First-principles data

- Nb$_2$TiHf$_3$N$_6$ (C2/m), -1.5% uniaxial strain along [001]: DFT (PBEsol) density of states N(E) averaged over approximately E$_F$ ± 0.4 eV 0.357 states/eV per atom
- VCuPCl (Fmm2): PBE+D3(BJ) (remark: not the ground state) density of states N(E) averaged over approximately E$_F$ ± 0.4 eV 0.716 states/eV per atom, maximum atom-resolved spin moment 1.704 μB
- Mo$_3$Hf$_4$C$_3$N$_4$ (I4mm): DFT-LDA density of states N(E) averaged over approximately E$_F$ ± 0.4 eV 0.531 states/eV per atom
- NbAl5 (R-3c): DFT-LDA density of states N(E) averaged over approximately E$_F$ ± 0.4 eV 0.294 states/eV per atom
- C14 Mn$_2$Ti, -1% biaxial strain in the (0001) plane: DFT (PBEsol) density of states N(E) averaged over approximately E$_F$ ± 0.4 eV 1.263 states/eV per atom, E$_{strained}$ − E$_{unstrained}$ 2.884 meV atom⁻¹, mean in-plane stress σ$_∥$ (positive = tensile) -3.841 GPa
- Ta$_3$WO$_8$ (Pmmm), +1.6% uniaxial strain along [100], other dimensions held: LAK density of states N(E) averaged over approximately E$_F$ ± 0.4 eV 0.422 states/eV per atom
- Hf$_4$CN$_3$ (I4/mmm): DFT (PBEsol) density of states N(E) averaged over approximately E$_F$ ± 0.4 eV 0.246 states/eV per atom, energy relative to the C2/m ordering with 46% unlike pairs -1.211 meV atom⁻¹
- Bi$_6$LiSe$_8$ (R$\bar{3}$), on the lattice of LiMo6Se8: DFT (PBEsol) density of states N(E) averaged over approximately E$_F$ ± 0.4 eV 0.370 states/eV per atom
- SnTi$_2$HfS$_8$ (C2/m): DFT (PBE) density of states N(E) averaged over approximately E$_F$ ± 0.4 eV 0.200 states/eV per atom
- tin (P4/nmm), -1% uniaxial strain along [001]: DFT-LDA density of states N(E) averaged over approximately E$_F$ ± 0.4 eV 0.551 states/eV per atom, E$_{strained}$ − E$_{unstrained}$ -5.612 meV atom⁻¹, uniaxial stress σ (positive in tension) -1.808 GPa
- Re4S3Se5 (Cm): PBE+D3(BJ) density of states N(E) averaged over approximately E$_F$ ± 0.4 eV 0.296 states/eV per atom
- Zr$_4$GeSi$_7$ (C2), on the lattice of Ti4GeSi7: DFT-LDA density of states N(E) averaged over approximately E$_F$ ± 0.4 eV 0.311 states/eV per atom
- Sn$_5$Ge$_5$Si$_2$ (Cm), +5.4% shear strain between [100] and [010]: DFT (PBE) density of states N(E) averaged over approximately E$_F$ ± 0.4 eV 0.119 states/eV per atom, E$_{strained}$ − E$_{unstrained}$ 9.254 meV atom⁻¹, shear stress component 1.971 GPa
- AgCuO4 (Imma), -2% uniaxial strain along [010]: DFT (PBE) density of states N(E) averaged over approximately E$_F$ ± 0.4 eV 0.683 states/eV per atom, maximum atom-resolved spin moment 0.006 μB, E$_{strained}$ − E$_{unstrained}$ 2.107 meV atom⁻¹, uniaxial stress σ (positive in tension) -2.344 GPa
- chromium nitride (I4/mmm), +1% uniaxial strain along [001]: revPBE (remark: doubtful) density of states N(E) averaged over approximately E$_F$ ± 0.4 eV 0.520 states/eV per atom
- Pd4GeSi3 (P21): WC density of states N(E) averaged over approximately E$_F$ ± 0.4 eV 0.316 states/eV per atom
- NiCo2S4 (Fd-3m), +3% uniaxial strain along [001], other dimensions held: DFT (PBEsol) density of states N(E) averaged over approximately E$_F$ ± 0.4 eV 0.558 states/eV per atom, E$_{strained}$ − E$_{unstrained}$ 8.770 meV atom⁻¹, uniaxial stress σ (positive in tension) 6.719 GPa
- TiCrCN (Cm), +3.6% uniaxial strain along [010]: DFT (PBE) density of states N(E) averaged over approximately E$_F$ ± 0.4 eV 0.291 states/eV per atom, maximum atom-resolved spin moment 1.961 μB, E$_{strained}$ − E$_{unstrained}$ 16.35 meV atom⁻¹, uniaxial stress σ (positive in tension) 15.61 GPa
- Mn$_2$Ca$_2$N (P4/mmm), +0.5% biaxial strain in the (001) plane: DFT (PBEsol) density of states N(E) averaged over approximately E$_F$ ± 0.4 eV 0.848 states/eV per atom
- Mo$_2$W$_2$Se$_3$Te$_5$ (Pm), +1.12% shear strain between [100] and [010]: PBE+D3(BJ) density of states N(E) averaged over approximately E$_F$ ± 0.4 eV 0.316 states/eV per atom, E$_{strained}$ − E$_{unstrained}$ 0.501 meV atom⁻¹, shear stress component 0.625 GPa
- MoC (P3m1): DFT (PBE) density of states N(E) averaged over approximately E$_F$ ± 0.4 eV 0.432 states/eV per atom
- Ga6N5P (P3m1): PBE+D3 density of states N(E) averaged over approximately E$_F$ ± 0.4 eV 0.047 states/eV per atom
- WTaS$_2$Se$_2$ (P3m1), +1.5% biaxial strain in the (0001) plane: PBE+D3(BJ) density of states N(E) averaged over approximately E$_F$ ± 0.4 eV 0.342 states/eV per atom, E$_{strained}$ − E$_{unstrained}$ 6.353 meV atom⁻¹, mean in-plane stress σ$_∥$ (positive = tensile) 3.561 GPa
- V$_3$NbO$_8$ (Cmmm): r2SCAN meta-GGA density of states N(E) averaged over approximately E$_F$ ± 0.4 eV 0.379 states/eV per atom, DOS spin polarization near E$_F$ 99.71 %, maximum atom-resolved spin moment 1.392 μB